DFT results

- ordered W0.125Mo0.875 [Im-3m]: DFT-r2SCAN net magnetic moment 0.0 μB/atom
- Zr5N2 (111) [C2/c]: r2SCAN+rVV10 work function 3.4 eV
- GeSb2Se4 [R3m]: vdW-DF-cx density 5.94 g/cm³, energy above competing phases 19 meV/atom
- Sc6Mg3O [R-3m]: DFT-r2SCAN volume 21 Å³/atom